First-principles data

* monoclinic NFO (space group C2/m, No. 12): r2SCAN+U mean atomic volume 10 Å^3/atom
* rhombohedral Hf$_2$As$_3$PS$_4$ (space group R3m, No. 160): r2SCAN+rVV10 E$_{form}$ -1.1 eV atom⁻¹
* HgF2 (space group Pnma): r2SCAN+rVV10 mass density 10.40 g/cc, decomposition energy (negative if stable) -231 meV/atom, cohesive energy E$_c$ 2.50 eV atom⁻¹ [experimental value: HgF2 (Fm-3m): cohesive energy = 2.25 eV per atom (heats of formation)]
* CdTa2S4 (space group P3m1): r2SCAN+rVV10 calculated band-gap energy 0.0 eV
* SnWO4 (space group P213): r2SCANh calculated minimum direct energy gap 4.69 eV, calculated band-gap energy (incl. SOC) 4.50 eV, mass density 6.10 g/cc, decomposition energy (negative if stable) 30 meV/atom [experimental value: band gap = 2.7 eV (β (cubic), direct, approximate), optical gap = 2.91 eV (β, powder, microcubes)]
* monoclinic FeBiLaKO$_6$ (space group C2/m, No. 12): r2SCAN+U largest local moment 3.89 μ_B, magnetisation μ$_{0M}$ 0.00 T, energetic preference for ferromagnetism over the lowest-lying alternative ordering -87 meV per magnetic atom
* orthorhombic SnHgF$_8$ (space group Cmmm, No. 65): HSE calculated band-gap energy 3.1 eV
* rhombohedral NaTaB$_2$O$_6$ (space group R-3, No. 148): r²SCAN calculated minimum direct energy gap 4.83 eV
* Rb2Ca(CO3)2 (space group R-3m): r²SCAN mean atomic volume 15 Å^3/atom
* Cr2CoB2 (space group Immm), no spin: r²SCAN E$_{form}$ -0.2 eV atom⁻¹
* monoclinic ferric sulfide (space group C2/m, No. 12): r²SCAN net magnetic moment μ 0.0 μB per atom
* orthorhombic InIrSc (space group Pnma, No. 62), no spin: r²SCAN B$_0$ 114 GPa